First-principles data

Sn2Se3 (space group P-3m1) by HSE06+D3(BJ) → theoretical band gap E_g 0.00 eV
Ta3MoAsP3 (space group Amm2, No. 38), neutral As_{i}, 24-atom supercell by DFT-r2SCAN → displacement d_max of the most displaced host atom 0.338 Å
1T-vanadium dibromide by GW (G₀W₀@r2SCAN) (remark: not the ground state) → theoretical band gap E_g 3.83 eV
Y2MnPt3Si4 (space group P-4m2, No. 115), neutral V_{Pt} (4-fold site), 30-atom supercell by DFT-r2SCAN → density of states within about 0.4 eV of the Fermi energy 0.389 states/eV per atom, electron spin polarization in an energy window around E_F 0.44 %, total magnetic moment per cell 10.01 μB, maximum spin magnetic moment on a single atom 3.444 μB
orthorhombic platinum monosilicide (space group Pnma, No. 62), Zr_{Pt}, with 6.25% zirconium by DFT-HSE06 → density of states within about 0.4 eV of the Fermi energy 0.227 states/eV per atom
WTiO4 (space group I-4m2) by DFT-PBEsol (remark: doubtful: a reported test of magnetic order or of stability may not show what is said of it) → density of states within about 0.4 eV of the Fermi energy 0.317 states/eV per atom
lithium metaantimonate (LiSbO3) (space group R-3c, No. 167), (11-20) surface plane, 7.8 Å slab by DFT-PBEsol → E_vac − E_CBM 6.19 eV
NbSn(010) surface (space group Cmcm, No. 63), 10.2 Å slab by DFT-PBEsol → density of states within about 0.2 eV of the Fermi energy 0.829 states/eV per atom
Cd5S4Se(100) surface (space group I-4, No. 82), 13.9 Å slab by DFT-HSE06 → ionization potential (IP) 6.40 eV
ZrFeRhGa (space group F-43m), (110) surface, 4.3 Å film by r2SCAN+SOC → total magnetic moment per atom 0.44 μB/atom
Sr2MnBiO6 (space group C2/m, No. 12) by AM05 (remark: doubtful: it includes the strain energy of another functional's geometry) → formation energy from the elements -2.04 eV per atom
ZnNi2Se4 (space group I41/amd, No. 141) by DFT-r2SCAN → a-axis lattice constant 7.224 Å, c-axis lattice parameter 10.20 Å
Ca2Pt7CuP3 (space group I-4m2, No. 119), neutral V_{Pt} (site 3 of 4), 26-atom supercell, referenced to the pure elements by DFT-HSE06 (remark: doubtful: it includes the strain energy of another functional's geometry) → E_f 1.62 eV
CdHg3SSe3 (space group Amm2, No. 38) by DFT-PBEsol → Voigt–Reuss–Hill shear modulus 14.43 GPa, modulus of elasticity (Hill average) 39.71 GPa, ω_max(Γ) of the simulation cell 239.7 cm^-1, E_mix (ref. Cd4SSe3 and Hg4SSe3, both Amm2) -0.854 meV/atom, ν_VRH 0.377, v_L (polycrystal) 3.156 km/s
AuAgS4 (space group P2/c, No. 13) by DFT-HSE06 → photon energy at which the absorption coefficient reaches 10 μm⁻¹ 1.823 eV, reflectivity at 589 nm 38.33 %, index of refraction at 589 nm 3.720, extinction coefficient κ (λ = 589 nm) 1.361, index of refraction at 193 nm 2.236, extinction coefficient κ (λ = 193 nm) 1.331
Cd3ZnTe4 (space group Pm, No. 6) by DFT-PBEsol → theoretical widest band gap in the vicinity of the Fermi level 0.713 eV, theoretical energy gap between occupied and unoccupied states 0.713 eV
ZnMnSiO5 (space group P-1, No. 2), neutral V_{O} (site 5 of 5), 32-atom supercell by DD-r2SCANH (remark: not the ground state; doubtful) → theoretical widest band gap in the vicinity of the Fermi level 2.271 eV
Sr3Pd2As3 (space group Cmcm), (110) surface, 8.1 Å film by r2SCAN+rVV10 → work function φ 3.30 eV
LaH2Cl (space group R-3m), sheet, 1 layer by HSE06+D3 → E_vac − E_CBM 3.42 eV
CaCu6Sb4 (space group P3), neutral Sb vacancy (9-fold site), 33-atom cell, from the pure elements by DFT-PBEsol → E_f 1.40 eV
V3B2 (space group P4/mbm, No. 127), Te_{B}, on 1 of 12 sublattice sites by DFT-PBEsol → density of states within about 0.4 eV of the Fermi energy 0.423 states/eV per atom
PdAgS4 (space group P2/c, No. 13), neutral S_{Pd}, 24-atom supercell, referenced to the pure elements by WC (remark: doubtful: it includes the strain energy of another functional's geometry) → E_f 1.28 eV
Sc2AlSi2 (space group P4/mbm, No. 127), Tl_{Al}, on 1 of 6 sublattice sites by LDA+SOC → substitutional energy 1.11 eV
Fe3CoNi(11-20) surface (space group R3m, No. 160), 7.4 Å slab by DFT-r2SCAN (remark: not the ground state) → work function φ 4.13 eV